We ran r²SCAN on EuO8RbS2 (No. 15) and found that its formation energy is -2.13 eV per atom.
When AlCr2Se6Tl2 (No. 12) is calculated with r²SCAN, the magnetisation is 0.24 T and the spin polarisation at Fermi level is 56 %.
We ran r²SCAN on RaSeF6 (R-3m) and found that its electron mass (in the ab plane) is 2.6 m_e and its electron mass (along c) is 1.4 m_e.
We ran r2SCAN+rVV10 on As4Ba2In2Sr (No. 12) and found that its elastic constant (C11) is 73.1 GPa, its elastic constant (C12) is 23.0 GPa, its elastic constant (C13) is 20.3 GPa, its elastic constant (C22) is 90.3 GPa, its elastic constant (C23) is 27.5 GPa and its elastic constant (C33) is 76.3 GPa.
We ran r²SCAN on Al2CFeTa3 (No. 227) and found that its states at Fermi level with spin-orbit coupling is 0.24 per eV per atom and its cohesive energy with spin-orbit coupling is 6.54 eV/atom.
We ran r²SCAN on HfIrMoTa (No. 216) and found that its states at the Fermi level is 0.20 per eV per atom.
We ran r²SCAN on Y2ScFe9 (R-3m) (remark: metallic, and in good metals electrons carry most of the heat) and found that its bulk over shear modulus is 2.22, its longitudinal sound speed is 5.26 km/s, its transverse sound speed is 2.79 km/s, its mean sound speed is 3.12 km/s, its Debye temperature is 374 K and its minimum lattice thermal conductivity is 0.98 W/(m K).
When YMnNi4 (F-43m) is calculated with r2SCAN + spin-orbit coupling, the spin magnetisation is 0.79 T.
We ran r²SCAN on BaMg2Al2N4 (Cm) and found that its distance to the next valence band is 0.19 eV.
We ran r²SCAN on Cu3Sn (No. 63) and found that its resistivity times mean free path along worst axis is 14.4 ×10⁻¹⁶ Ω m².
We ran r²SCAN on Ag3Ga2La (No. 65) and found that its nearest neighbours (Ag–Ga) is 2.74 Å, its nearest neighbours (Ga–Ga) is 2.74 Å and its nearest neighbours (La–Ag) is 3.17 Å.
When Cu2P2Zr (No. 63) is calculated with r²SCAN, the colour CIELAB (L*) is 78, the colour CIELAB (a*) is -1, the colour CIELAB (b*) is 3 and the colour CIELAB (C*) is 3.
When La4Ni2GaGe4 (C2/m) is calculated with r²SCAN, the mean interband ε2 from 800 to 2500 nm is 35.
We ran r²SCAN on Al2CrRh4Sc (No. 123) and found that its nearest neighbours (Cr–Rh) is 2.61 Å, its nearest neighbours (Rh–Al) is 2.61 Å and its nearest neighbours (Sc–Rh) is 2.67 Å.
We ran r²SCAN on Au2PSr6 (No. 58) and found that its mean Bader charge (Sr) is 1.13 e, its mean Bader charge (Au) is -2.30 e and its mean Bader charge (P) is -2.19 e.
When 15R-barium manganite (No. 166) is calculated with HSE, the calculated band gap is 3.55 eV.